compound	symmetry	system	functional	remark	result
Mg2Gd3Na3S8	C2/m	-	PBE	-	formation energy -1.70 eV per atom
NbZrGe	P4/nmm	-	r2SCAN	-	density 7.60 g/cm³; cohesive energy 6.10 eV/atom; states at Fermi level 0.41 per eV per atom
NiRb2P2	Cmcm	-	r2SCAN	-	density 3.59 g/cm³; energy above competing phases -53 meV/atom; cohesive energy 3.15 eV/atom
CdSi4P4Cl2	P-3m1	-	r²SCAN+rVV10	-	shear modulus 24 GPa; Young's modulus 59 GPa
NiFeW2Si2	Cmcm	spin-unpolarized	r2SCAN	-	density 12.33 g/cm³; cohesive energy 6.06 eV/atom; states at Fermi level 0.517 per eV per atom
AgTm2Ge3	P6/mmm	-	r2SCAN	4f moments left out	magnetic moment 0.00 μB per atom
Rb2Ba2Sr2W2O11	C2	-	r2SCAN	-	formation energy -2.74 eV per atom
NaYRh6B4	P6/mmm	-	r2SCAN	-	formation energy -0.63 eV per atom
SrAlBO4	P63	-	r2SCAN	-	formation energy -3.09 eV per atom
Ca2VO4	P42/ncm	-	HSE06	-	calculated least direct gap 2.44 eV; density 3.84 g/cm³
ZnFe3O6	P1	-	r²SCAN+U	-	calculated least direct gap 0.38 eV
MnLaC	P4/nmm	-	r2SCAN	-	volume 17.6 Å³ per atom